First-principles data

orthorhombic VTi5N3 in #65 by r²SCAN → V/N 12.0 Å^3/atom
CdZnTe2 in P-4m2 by r2SCAN+rVV10 → V/N 31.2 Å^3/atom
tetragonal Mo2NpNaO8 in #82 by r²SCAN → V/N 13.3 Å^3/atom
Sc2RuIn2 in I4/mmm by r²SCAN → V/N 20.7 Å^3/atom
Pb3GaCl7 in C2/m by r2SCAN+rVV10 → V/N 28.6 Å^3/atom
rhombohedral RuSrF6 in #166 by r²SCAN → V/N 13.2 Å^3/atom
CaZnPI in R-3m by r2SCAN+rVV10 → V/N 25.7 Å^3/atom
orthorhombic Ni12PrB6 in #36 by r²SCAN → V/N 10.1 Å^3/atom